Simulation summary

GGA-PBEsol run on F diffusion along the Σ11 (332)[1-10] symmetric tilt grain boundary in bcc W (remark: the same calculation in r2SCAN missed its lab check) finished: migration barrier of the interstitial F (along [1-10]) = 2.56 eV, migration barrier of the interstitial F (along [11-3]) = 0.96 eV